DFT results

- Au3In2Ga4 (P-3m1): MACE-MPA-0 (machine-learned potential) K0 61 GPa
- TaSiC2 (P3m1), neutral Si vacancy (site 4 of 4), 48-atom cell: LDA average DOS within approximately ±0.4 eV of the Fermi level 0.333 states/eV per atom